DFT results

We ran PET-OMat-S (machine-learned potential) on Bi replacing Pt in fluorite-type platinum dialuminide (1 in 16) and found that its substitution energy is 3.30 eV.
When Sn replacing Ga (site 2 of 3) in InGa5Sb6 in P2, monoclinic (1 in 10) is calculated with hybrid DFT (HSE06) (remark: doubtful: it includes the strain energy of another functional's geometry), the substitution energy is 1.22 eV.